{"compound": "Fe2PdNi6", "space_group": "C2/m", "system": "(001) face, 21.4 Å film", "method": "LDA", "magnetic moment [μB per atom]": 1.06}